Computed values

crystal, method, remark, result
reaction HfH(NH2)(Cp)* → HfH(NH2)* + (Cp)* on Hf/N-terminated HfN(100), harmonic transition-state theory on r2SCAN+rVV10//rev-vdW-DF2, the same calculation in rev-vdW-DF2 missed its lab check on barriers; a much lower path may exist; DFT didn't follow the whole path, "log10 of the forward rate constant in s⁻¹ at 200 °C -3.2; log10 of the forward rate constant in s⁻¹ at 300 °C -0.3; log10 of the forward rate constant in s⁻¹ at 400 °C 1.7; log10 of the reverse rate constant in s⁻¹ at 300 °C, per site at unit coverages 6.4"
the reaction HCHO* → CH2* + O* on Al-terminated NiAl(100), harmonic transition-state theory on r2SCAN+rVV10//rev-vdW-DF2, the same calculation in rev-vdW-DF2 missed its lab check on barriers, "log10 of the forward rate constant in s⁻¹ at 200 °C 5.6; log10 of the forward rate constant in s⁻¹ at 300 °C 7.0; log10 of the forward rate constant in s⁻¹ at 400 °C 8.0; log10 of the reverse rate constant in s⁻¹ at 300 °C, per site at unit coverages -5.6; log₁₀ of the surface reaction probability per collision from the gas phase at 300 °C 0.0"
the reaction Mo(cyclo[CCHCHCHCH])(Cp)* → Mo(Cp)* + cyclo[CCHCHCHCH]* on Si-terminated tetragonal MoSi2(112), harmonic transition-state theory on RPBE//rev-vdW-DF2, "an adsorbate's ring lies on the surface, and has nearly left its metal", log10 of the forward rate constant in s⁻¹ at 200 °C 11.5; log10 of the forward rate constant in s⁻¹ at 300 °C 11.9; log10 of the forward rate constant in s⁻¹ at 400 °C 12.2
CH3CCHCCH2(ads) → CH2CCH(ads) + CH3C(ads) on Al/Cu-terminated θ CuAl2(101), harmonic transition-state theory on optB88-vdW//rev-vdW-DF2, the same calculation in rev-vdW-DF2 missed its lab check on barriers; the surface itself rearranges; a much lower path may exist, "log10 of the forward rate constant in s⁻¹ at 200 °C -5.2; log10 of the forward rate constant in s⁻¹ at 300 °C -2.0; log10 of the forward rate constant in s⁻¹ at 400 °C 0.2; log10 of the reverse rate constant in s⁻¹ at 300 °C, per site at unit coverages 4.0"